DFT results

intermetallic PtAl<sub>2</sub> (space group Fm-3m), fluorite-type structure, in tension along [210], other stresses relaxed
functional: r²SCAN
remark: past the first instability in r2SCAN
minimum phonon frequency over q-points commensurate with a small supercell at a tensile strain of 10% (excluding acoustic modes at Γ, imaginary given as negative): 0.56 THz
minimum phonon frequency over q-points commensurate with a small supercell at a tensile strain of 12.5% (excluding acoustic modes at Γ, imaginary given as negative): -1.09 THz
minimum phonon frequency over q-points commensurate with a small supercell at a tensile strain of 20% (excluding acoustic modes at Γ, imaginary given as negative): -1.94 THz
minimum phonon frequency over q-points commensurate with a small supercell at a tensile strain of 30% (excluding acoustic modes at Γ, imaginary given as negative): -3.61 THz

ZnO (zinc oxide) (space group P6<sub>3</sub>mc), wurtzite structure, in uniaxial strain normal to (10-10), lateral lattice held
functional: r²SCAN
minimum phonon frequency over q-points commensurate with a small supercell at a tensile strain of 15% (excluding acoustic modes at Γ, imaginary given as negative): 2.28 THz

intermetallic NiAl (space group Pm-3m), in shear on (001) along [100], other stresses relaxed
functional: r²SCAN
frequency of the softest non-translational phonon mode in a small supercell under 14% shear strain (negative values denote imaginary modes): 2.10 THz
frequency of the softest non-translational phonon mode in a small supercell under 17.5% shear strain (negative values denote imaginary modes): 1.06 THz

Pd2Al3 (space group P-3m1), D513 structure, in shear on (11-20) along [0001], other stresses relaxed
functional: r²SCAN
remark: the indices depend on the axes' setting, which may be turned 180° about c from the usual one
frequency of the softest non-translational phonon mode in a small supercell under 17.5% shear strain (negative values denote imaginary modes): 1.74 THz

intermetallic TiAl (space group P4/mmm), L10 structure, in hydrostatic tension
functional: r²SCAN
remark: run without spin, though a magnetic state lies lower at the highest stress
frequency of the softest non-translational phonon mode in a small supercell under 14% mean linear strain (negative values denote imaginary modes): 0.96 THz

intermetallic ZrAl<sub>3</sub> (space group I4/mmm), D023 structure, in shear on (010) along [100], other stresses relaxed
functional: r²SCAN
frequency of the softest non-translational phonon mode in a small supercell under 24.5% shear strain (negative values denote imaginary modes): -0.69 THz

TiSi2 (space group Cmcm), C49 structure, axes a < c < b, in shear on (001) along [100], other stresses relaxed
functional: r²SCAN
frequency of the softest non-translational phonon mode in a small supercell under 10.5% shear strain (negative values denote imaginary modes): 4.23 THz
frequency of the softest non-translational phonon mode in a small supercell under 14% shear strain (negative values denote imaginary modes): 3.55 THz

NiSi (nickel silicide) (space group Pnma), MnP-type structure, axes b < a < c, in uniaxial strain normal to (001), lateral lattice held
functional: r²SCAN
minimum phonon frequency over q-points commensurate with a small supercell at a tensile strain of 6% (excluding acoustic modes at Γ, imaginary given as negative): 3.39 THz
minimum phonon frequency over q-points commensurate with a small supercell at a tensile strain of 9% (excluding acoustic modes at Γ, imaginary given as negative): 2.43 THz